Computed values

Task: estimate the SCAN result for rhombohedral iron sesquioxide (R-3c).
Answer: calculated energy band gap 0.0 eV
Measurements on Fe2O3 (hematite, R-3c) find a band gap of 2.2 eV (direct).

Q: What does SCAN give for trigonal InAl2Sb3 (P3m1)?
A: The calculated energy band gap is 0.8 eV.

Task: estimate the GGA-PBE result for the cubic HfCu(110) surface (Pm-3m) (11.3 Å thick film).
Answer: calculated energy band gap 0.0 eV

Q: What does r²SCAN give for the rhombohedral Ti2Co3Al3(11-20) surface (R3m) (6.9 Å thick film) (remark: doubtful)?
A: The calculated energy band gap is 0.0 eV.